Simulation summary

When intermetallic V6IrGa (space group Amm2, No. 38) is calculated with r²SCAN, the plasma frequency is 2.53 eV, the rms Fermi velocity is 3.05 ×10⁵ m/s, the resistivity times mean free path is 26.3 ×10⁻¹⁶ Ω m², the lowest plasma frequency is 2.01 eV, the highest plasma frequency is 2.81 eV and the resistivity times mean free path along best axis is 21.7 ×10⁻¹⁶ Ω m².
When intermetallic NbV2Ru3 (space group P4/mmm, No. 123) is calculated with r²SCAN, the plasma frequency is 4.33 eV, the rms Fermi velocity is 3.82 ×10⁵ m/s, the resistivity times mean free path is 12.0 ×10⁻¹⁶ Ω m², the lowest plasma frequency is 2.27 eV, the highest plasma frequency is 5.06 eV and the resistivity times mean free path along best axis is 8.97 ×10⁻¹⁶ Ω m².
When Sc4Mg5Ag2 (space group P2/m) is calculated with r²SCAN, the plasma frequency is 3.25 eV, the rms Fermi velocity is 3.35 ×10⁵ m/s, the resistivity times mean free path is 16.9 ×10⁻¹⁶ Ω m², the lowest plasma frequency is 2.69 eV, the highest plasma frequency is 3.79 eV and the resistivity times mean free path along best axis is 13.5 ×10⁻¹⁶ Ω m².
We ran r²SCAN on intermetallic La11Pd4Ag9 (space group Cmmm, No. 65) and found that its plasma frequency is 2.58 eV, its rms Fermi velocity is 2.96 ×10⁵ m/s, its resistivity times mean free path is 23.5 ×10⁻¹⁶ Ω m², its lowest plasma frequency is 2.05 eV, its highest plasma frequency is 3.35 eV and its resistivity times mean free path along best axis is 15.0 ×10⁻¹⁶ Ω m².
We ran r²SCAN on Ba2Pt6ZnGe (space group C2/m) and found that its plasma frequency is 2.61 eV, its rms Fermi velocity is 5.13 ×10⁵ m/s, its resistivity times mean free path is 39.0 ×10⁻¹⁶ Ω m², its lowest plasma frequency is 1.91 eV, its highest plasma frequency is 3.25 eV and its resistivity times mean free path along best axis is 27.9 ×10⁻¹⁶ Ω m².
We ran r²SCAN on LaSc2Pd (space group P4/mmm) and found that its plasma frequency is 3.49 eV, its rms Fermi velocity is 4.66 ×10⁵ m/s, its resistivity times mean free path is 19.4 ×10⁻¹⁶ Ω m², its lowest plasma frequency is 1.92 eV, its highest plasma frequency is 4.06 eV and its resistivity times mean free path along best axis is 14.6 ×10⁻¹⁶ Ω m².
We ran r²SCAN on V12Pt3Si (vanadium platinum silicide) (space group Pmmm, No. 47) and found that its plasma frequency is 2.27 eV, its rms Fermi velocity is 1.52 ×10⁵ m/s, its resistivity times mean free path is 16.6 ×10⁻¹⁶ Ω m², its lowest plasma frequency is 1.91 eV, its highest plasma frequency is 2.45 eV and its resistivity times mean free path along best axis is 14.5 ×10⁻¹⁶ Ω m².
We ran r²SCAN on intermetallic ZrAu6In (space group Pmm2, No. 25) and found that its plasma frequency is 4.15 eV, its rms Fermi velocity is 5.53 ×10⁵ m/s, its resistivity times mean free path is 17.4 ×10⁻¹⁶ Ω m², its lowest plasma frequency is 3.70 eV, its highest plasma frequency is 4.76 eV and its resistivity times mean free path along best axis is 13.4 ×10⁻¹⁶ Ω m².
We ran r²SCAN on intermetallic SrAu2InAl (space group P4/nmm, No. 129) and found that its plasma frequency is 5.13 eV, its rms Fermi velocity is 7.35 ×10⁵ m/s, its resistivity times mean free path is 14.6 ×10⁻¹⁶ Ω m², its lowest plasma frequency is 3.42 eV, its highest plasma frequency is 5.79 eV and its resistivity times mean free path along best axis is 11.4 ×10⁻¹⁶ Ω m².
When HoMoC2 (holmium molybdenum carbide) (space group Pnma, No. 62) is calculated with r²SCAN, the plasma frequency is 3.31 eV, the rms Fermi velocity is 4.05 ×10⁵ m/s, the resistivity times mean free path is 20.1 ×10⁻¹⁶ Ω m², the lowest plasma frequency is 2.77 eV, the highest plasma frequency is 3.89 eV and the resistivity times mean free path along best axis is 15.8 ×10⁻¹⁶ Ω m².
When Cu3SbSe4 (space group I-42m) is calculated with r²SCAN, the plasma frequency is 1.78 eV, the rms Fermi velocity is 3.37 ×10⁵ m/s, the resistivity times mean free path is 54.7 ×10⁻¹⁶ Ω m², the lowest plasma frequency is 1.49 eV, the highest plasma frequency is 1.91 eV and the resistivity times mean free path along best axis is 48.5 ×10⁻¹⁶ Ω m².
We ran r²SCAN on intermetallic Y11Ni4Zn9 (space group Cmmm, No. 65) and found that its plasma frequency is 2.55 eV, its rms Fermi velocity is 2.68 ×10⁵ m/s, its resistivity times mean free path is 23.3 ×10⁻¹⁶ Ω m², its lowest plasma frequency is 1.72 eV, its highest plasma frequency is 3.68 eV and its resistivity times mean free path along best axis is 13.4 ×10⁻¹⁶ Ω m².
We ran r²SCAN on CeEuNi2Sn4 (space group Amm2) and found that its plasma frequency is 3.01 eV, its rms Fermi velocity is 3.67 ×10⁵ m/s, its resistivity times mean free path is 21.7 ×10⁻¹⁶ Ω m², its lowest plasma frequency is 2.50 eV, its highest plasma frequency is 3.37 eV and its resistivity times mean free path along best axis is 17.4 ×10⁻¹⁶ Ω m².
We ran r²SCAN on In2Ga2Ge (indium gallium germanide) (space group P4/mbm, No. 127) and found that its plasma frequency is 6.76 eV, its rms Fermi velocity is 10.1 ×10⁵ m/s, its resistivity times mean free path is 11.9 ×10⁻¹⁶ Ω m², its lowest plasma frequency is 6.18 eV, its highest plasma frequency is 7.03 eV and its resistivity times mean free path along best axis is 11.1 ×10⁻¹⁶ Ω m².
When YHg2 (space group P6/mmm) is calculated with r²SCAN, the plasma frequency is 5.27 eV, the rms Fermi velocity is 6.95 ×10⁵ m/s, the resistivity times mean free path is 13.3 ×10⁻¹⁶ Ω m², the lowest plasma frequency is 4.55 eV, the highest plasma frequency is 6.49 eV and the resistivity times mean free path along best axis is 8.68 ×10⁻¹⁶ Ω m².
We ran r²SCAN on intermetallic BaMg2In2 (space group P4/nmm, No. 129) and found that its plasma frequency is 4.45 eV, its rms Fermi velocity is 6.41 ×10⁵ m/s, its resistivity times mean free path is 16.7 ×10⁻¹⁶ Ω m², its lowest plasma frequency is 3.77 eV, its highest plasma frequency is 4.75 eV and its resistivity times mean free path along best axis is 14.8 ×10⁻¹⁶ Ω m².